Formula  Method  Remark  Result
double perovskite Ca3WO6(10-1) grown on cubic InSb(110)  r2SCAN+rVV10  -  interfacial work of separation 0.678 J/m^2; shortest distance across the interface 2.03 angstrom; interface dipole (ID) -0.730 eV
R-3m SrCN2(01-12) on I-42d CuGaS2(101)  r2SCAN+rVV10  -  interfacial work of separation 0.664 J/m^2; shortest distance across the interface 1.97 angstrom; interface dipole (ID) -1.04 eV
rhombohedral ZnGeO3(0001) grown on t-ZrO2(001)  r2SCAN+rVV10  -  interfacial work of separation 0.717 J/m^2; shortest distance across the interface 1.98 angstrom; interface dipole (ID) -0.0209 eV
I4/mmm Dy2O2Te(101) on P63/mmc MoSe2(0001)  r2SCAN+rVV10  -  interfacial work of separation 0.529 J/m^2; shortest distance across the interface 3.05 angstrom; interface dipole (ID) -1.35 eV
rhombohedral KErTe2(10-14) grown on cubic CdTe(110)  r2SCAN+rVV10  -  interfacial work of separation 0.393 J/m^2; shortest distance across the interface 2.88 angstrom; interface dipole (ID) -0.329 eV
P-3m1 Co2AlSi2(01-11) on P-6m2 WC(10-11), fit 4  r2SCAN+rVV10  -  interfacial work of separation 3.59 J/m^2; shortest distance across the interface 2.04 angstrom; contact potential difference Φ(Co2AlSi2) − Φ(WC) 0.471 eV
rhombohedral Al2O3(01-12) grown on orthorhombic P2O5(100)  r2SCAN+rVV10  -  interfacial work of separation 0.400 J/m^2; shortest distance across the interface 1.95 angstrom; interface dipole (ID) 0.942 eV
cubic LaAlO3(110) grown on rhombohedral CsICl2(01-12)  r2SCAN+rVV10  -  interfacial work of separation 0.517 J/m^2; shortest distance across the interface 2.06 angstrom; interface dipole (ID) 0.254 eV
W5Si3-type V5Si3(110) grown on hexagonal PbI2(0001) [4H polytype]  r2SCAN+rVV10  this method failed a lab check: work of separation  interfacial work of separation 1.31 J/m^2
hexagonal NbSe2(0001) grown on orthorhombic Ag2BaSnS4(001)  r2SCAN+rVV10  this method failed a lab check: work of separation  interfacial work of separation 0.317 J/m^2
cubic VH2(111) grown on orthorhombic Pd3B(001)  r2SCAN+rVV10  -  interfacial work of separation 2.26 J/m^2; shortest distance across the interface 1.49 angstrom; contact potential difference Φ(VH2) − Φ(Pd3B) -0.484 eV
R-3m RbHoS2(0001) on P63/mmc BN(0001)  r2SCAN+rVV10  -  interfacial work of separation 0.172 J/m^2; shortest distance across the interface 3.55 angstrom; interface dipole (ID) -0.157 eV
B2 PrHg(110) grown on tetragonal CaO2(001)  r2SCAN+rVV10  this method failed a lab check: work of separation  interfacial work of separation 5.91 J/m^2
tetragonal TiAl(110) grown on rhombohedral TlErS2(0001)  r2SCAN+rVV10  this method failed a lab check: work of separation  interfacial work of separation 0.531 J/m^2
ZrN(001) with a Pb(001) overlayer  r2SCAN+rVV10  -  interfacial work of separation 1.21 J/m^2; effective work of adhesion min(W_sep, 2γ_metal) 0.933 J/m^2; equilibrium contact angle 0 deg; interlayer distance at the interface 2.95 angstrom
monoclinic MoTe2(001) grown on rhombohedral MoS2(0001)  r2SCAN+rVV10  this method failed a lab check: work of separation  interfacial work of separation 0.290 J/m^2
P42/mmc PtS(110) on C2/c BiVO4(110), fit 3  r2SCAN+rVV10  -  interfacial work of separation 0.745 J/m^2; shortest distance across the interface 2.04 angstrom; interface dipole (ID) 1.82 eV
P63/mmc MnAs(10-10) on Fm-3m Au(111)  r2SCAN+rVV10  -  interfacial work of separation 1.59 J/m^2; shortest distance across the interface 2.46 angstrom; contact potential difference Φ(MnAs) − Φ(Au) -0.382 eV
orthorhombic Zn2SnO4(001) [spinel (100)] grown on cubic AgCl(100)  r2SCAN+rVV10  -  interfacial work of separation 0.874 J/m^2; shortest distance across the interface 2.17 angstrom; interface dipole (ID) -0.615 eV
antiferroelectric PbZrO3(011) grown on hexagonal MoTe2(0001)  r2SCAN+rVV10  -  interfacial work of separation 0.307 J/m^2; shortest distance across the interface 2.91 angstrom; interface dipole (ID) 0.0472 eV
tetragonal Pb2ZrTiO6(110) [perovskite (100)] grown on cubic BaSnO3(100)  r2SCAN+rVV10  -  interfacial work of separation 2.67 J/m^2; shortest distance across the interface 1.97 angstrom; interface dipole (ID) 1.82 eV
Fm-3m PbSe(110) on F-43m InAs(110), fit 3  r2SCAN+rVV10  -  interfacial work of separation 0.535 J/m^2; shortest distance across the interface 2.43 angstrom; interface dipole (ID) -0.516 eV
hexagonal GaN(0001)B grown on hexagonal MoSe2(0001), fit 2  r2SCAN+rVV10  -  interfacial work of separation 0.606 J/m^2; shortest distance across the interface 2.46 angstrom; interface dipole (ID) 0.225 eV
P63/mmc Mg(10-11) on Cmmm BiTi8O7(010)  r2SCAN+rVV10  -  interfacial work of separation 1.28 J/m^2; shortest distance across the interface 1.95 angstrom; contact potential difference Φ(Mg) − Φ(BiTi8O7) -0.302 eV
Fm-3m TbN(100) on P42/mnm TiO2(100)  r2SCAN+rVV10  -  interfacial work of separation 0.846 J/m^2; shortest distance across the interface 2.35 angstrom; interface dipole (ID) -2.08 eV
rhombohedral IrF3(01-12) grown on orthorhombic SnWO4(010)  r2SCAN+rVV10  -  interfacial work of separation 1.61 J/m^2; shortest distance across the interface 2.21 angstrom; interface dipole (ID) 2.90 eV
cubic SrMg(100) grown on delafossite PtCoO2(01-12), fit 2  r2SCAN+rVV10  -  interfacial work of separation 2.47 J/m^2; shortest distance across the interface 1.96 angstrom; contact potential difference Φ(SrMg) − Φ(PtCoO2) -1.72 eV
body-centered cubic Nb(110) grown on orthorhombic Ag2GeO3(011)  r2SCAN+rVV10  this method failed a lab check: work of separation  interfacial work of separation 3.89 J/m^2
I-4 Cu2ZnSnSe4(100) on P-4m2 Ga2AsP(100) [zincblende (110)]  r2SCAN+rVV10  -  interfacial work of separation 0.731 J/m^2; shortest distance across the interface 2.23 angstrom; interface dipole (ID) -0.0904 eV
P-4m2 InGaSb2(100) [zincblende (110)] on Pnma InSbS3(001)  r2SCAN+rVV10  -  interfacial work of separation 0.164 J/m^2; shortest distance across the interface 2.94 angstrom; interface dipole (ID) 0.0374 eV
trigonal Si3N4(10-10) grown on orthorhombic perovskite YScO3(001)  r2SCAN+rVV10  -  interfacial work of separation 4.31 J/m^2; shortest distance across the interface 1.68 angstrom; interface dipole (ID) 4.48 eV
monoclinic ZrSe3(001) grown on rhombohedral CdCN2(11-20)  r2SCAN+rVV10  -  interfacial work of separation 0.332 J/m^2; shortest distance across the interface 3.20 angstrom; interface dipole (ID) -0.255 eV